First-principles data

amorphous SiO2 with 4.1 Si-CH3 per nm², C atom (in a molecule with no bond to the surface; bonded to H and 2 C) of intact adsorbed hexafluoroacetylacetone (enol), coverage 0.69 per nm² by PBEsol ΔSCF on r²SCAN+rVV10 geometries (remark: not checked against measurements; one small patch, and a learned potential made the glass; at best metastable, as a reacted form is lower) -> C 1s core-level shift relative to C bonded to H and 2 C in gas-phase Hhfac -1.35 eV
O-precovered Ru(0001) (0.25 ML, hcp sites, 2×2), C atom (bonded to H and 2 O) of intact adsorbed HCOOH, θ = 0.99 nm⁻² by RPBE ΔSCF on r²SCAN+rVV10 geometries (remark: not checked against measurements) -> C 1s binding energy plus the adsorbate-free surface's work function, minus the 1s binding energy of C bonded to H and 2 O in gas-phase HCOOH -3.14 eV
alpha-aluminium oxide (space group R-3c), nearest-neighbor C_Al–Cl_O pair, charge +2, atom: C with 3 O at 1.29 to 1.30 Å, part of the defect by r²SCAN ΔSCF (remark: such values missed their lab check; less sure, as charge may have moved towards the hole) -> C 1s core-level shift with respect to C_Al in the +1 charge state 0.18 eV, core-hole screening contribution to the C 1s binding-energy shift with respect to substitutional C_Al with charge +1 0.06 eV
bare (110)-oriented molybdenum surface, C atom (bonded to 3 H and O) of intact adsorbed SiMe3(OMe), θ = 0.89 nm⁻² by RPBE ΔSCF on r²SCAN+rVV10 geometries (remark: not checked against measurements) -> core-level C 1s binding-energy shift (relative to C bonded to 3 H and O in gaseous SiMe3(OMe), after adding the adsorbate-free surface's work function) -1.11 eV